DFT results

Within r2SCAN, an O atom (bonded to 1 Ga and 2 Zn; 2.75 Å from the defect) at an O vacancy with one H 3.1 Å away (charge -1; as H on metal; the missing O was bonded to 3 Ga; the metals nearest to the vacant site are Ga at 1.6 Å, Ga at 2.3 Å, Ga at 2.6 Å, Ga at 3.0 Å and Zn at 3.2 Å) in In-Ga-Zn oxide (amorphous, 1:4:1 metal atomic ratio) (remark: not checked against measurements; a learned potential made the glass; it may ionize in a larger cell; metals trap two of the electrons, and in HSE06 such forms are almost never as stable as charge +1; includes a lasting rearrangement of the glass; without the cell's charged background, about 0.2 eV higher per unit of positive charge; with the core hole its sign may differ) is found to have an O 1s binding energy shift in the initial-state approximation, relative to the O mean in the pristine film of -0.52 eV and an initial-state chemical shift of the O 1s XPS binding energy from the same atom's defect-free value of -0.13 eV.